Computed values

| crystal | symmetry | system | method | remark | result |
|---|---|---|---|---|---|
| Hf3C2N | Immm, No. 71 | (103) facet | r²SCAN | - | work function 3.03 eV |
| TiNbB2 | Amm2, No. 38 | - | r²SCAN | - | net magnetic moment 0.00 μB/atom |
| SrOs3PtSb12 | R-3 | temperature: 300 | PBEsol | - | lattice thermal conductivity along c at 300 K by the Boltzmann equation in PBEsol 5.01 W/(m K) |
| KNaGdScS4 | P21/m, No. 11 | - | r²SCAN | the magnetic order is undecided | largest atomic moment 6.96 μB; magnetisation 0.44 T; lead of parallel spins over the best other order -1 meV per magnetic atom |
| BiInSe3 | R3m, No. 160 | - | r2SCAN+rVV10 | - | lattice thermal conductivity along a at 300 K by the Boltzmann equation in r2SCAN 1.22 W/(m K); lattice thermal conductivity along b at 300 K by the Boltzmann equation in r2SCAN 1.22 W/(m K); lattice thermal conductivity along c at 300 K by the Boltzmann equation in r2SCAN 0.47 W/(m K); free path beyond which half of the heat is carried at 300 K by the Boltzmann equation in r2SCAN 12.7 nm; mean lattice thermal conductivity with one isotope of each element at 300 K by the Boltzmann equation in r2SCAN 0.98 W/(m K); share of the heat-carrying phonons' scattering that is by four-phonon collisions at 300 K by the Boltzmann equation in r2SCAN 11.3 % |
| LiIn4P3TeS | Imm2, No. 44 | temperature: 300 | r2SCAN+rVV10 | - | lattice thermal conductivity along c at 300 K by the Boltzmann equation in r2SCAN 3.61 W/(m K) |
| Cu2In3Ge | P-4m2 | - | r²SCAN | - | formation energy 0.00 eV/atom |
| Os2B | P63/mmc, No. 194 | (0001) facet | r²SCAN | - | surface energy 3.30 J/m2 |
| Sr3Al2P4 | C2/c, No. 15 | - | r2SCAN+rVV10 | - | net magnetic moment 0.00 μB/atom |
| NaTaW2Si6N12 | P63/mcm | - | r²SCAN | - | density 6.11 g/cm³; energy above competing phases 9 meV/atom; cohesive energy 6.17 eV/atom |
| Mn3Fe5O12 | R-3, No. 148 | - | r2SCAN+U | - | largest atomic moment 3.98 μB; magnetisation 0.00 T; lead of parallel spins over the best other order -85 meV per magnetic atom |
| YMg5Pd | Cmcm | spin-orbit: if heavy | r²SCAN | - | resistivity at 300 K of a square wire 8 nm wide in r2SCAN, with any correction for spin-orbit coupling 17.0 μΩ cm |